Computed values

* hydroxylated α-cristobalite SiO2(101) with 4.9 single silanols per nm², reaction O-H* + SiMe3(OEt) → O-SiMe2(OEt)* + CH4 (first ligand exchange), A = 1.63 nm² per surface cell: r²SCAN+rVV10 TS distance between the H and C atoms that become bonded 1.30 Å, TS distance between the Si and O atoms that become bonded 2.04 Å, transition-state interatomic distance of the O–H bond broken in the reaction 1.29 Å, transition-state interatomic distance of the Si–C bond broken in the reaction 2.13 Å, lower limit of the transition-state imaginary frequency 934 cm⁻¹